At the r²SCAN level, BeGeN2 (space group Pna2_1, #33) shows a heat of formation of -0.73 eV per atom.
At the r²SCAN level, MnSm3PO3Te (space group P4/nmm, #129) shows a heat of formation of -2.77 eV per atom.